Calculated properties

Formula	Symmetry	Functional	Cell volume per atom [Å^3/atom]
BiSbSe$_3$	R3m, #160	PBE+D3(BJ)	27.2